Calculated properties

cubic Ru6Nb2B (1 1 1) surface (Fm-3m, #225), 18.2 Å film / WC / workfunction: 5.1 eV
triclinic Pb5GaSTe5 (P1, #1), close pair / r²SCAN / calculated largest spacing between adjacent energy levels near the Fermi level: 0.457 eV / calculated E_gap (HOMO-LUMO): 0.457 eV
tetragonal RuMnBaP2 (1 0 0) surface (I-4m2, #119), 7.8 Å film / WC / calculated bandgap: 0.0 eV
rhombohedral Ge2Si5C5Sn2 (R3m, #160), neutral Ge vacancy (site 1 of 2), 42-atom cell, from the pure elements / r²SCAN (remark: doubtful: two programs disagree under PBEsol) / E_f: -0.1 eV
cubic platinum digermanide (PtGe2) (Fm-3m, #225), (1 1 1) slab, 10.4 Å film / TM / workfunction: 4.4 eV
hexagonal VTaNa2Se4 (11-20) surface (P-6m2, #187), 8.6 Å film / HISS / ionization potential (IP): 4.6 eV
trigonal Nb2TiZrN4 (11-20) surface (P3m1, #156), 6.0 Å film / MS-B86bl / D(E) averaged from about 0.2 eV below to about 0.2 eV above E_F: 0.612 states/eV per atom
delta-Pd2Al3 (P-3m1), Cu substituting for Al (11-fold site), 16.7% Cu / r²SCAN / lattice parameter along the a axis: 4.185 Å / unit cell dimension c: 5.175 Å / average distance from the impurity site to the 11 nearest atoms: 2.744 Å / volume change per atom: -1.222 %